formula, symmetry, functional, result
ordered AgGa0.5Al1.5, P6_3/mmc, r2SCAN meta-GGA, optical absorption per unit volume of a small spherical particle in water between 400 and 700 nm 5.7 μm²/μm³; optical absorption per unit volume of a small spherical particle in water between 700 and 1350 nm 1.5 μm²/μm³
calcium gold antimonide CaAu2Sb, Fm-3m, r2SCAN meta-GGA, reflectance trough wavelength 480 nm; reflectivity at the bottom of the spectral dip 49 %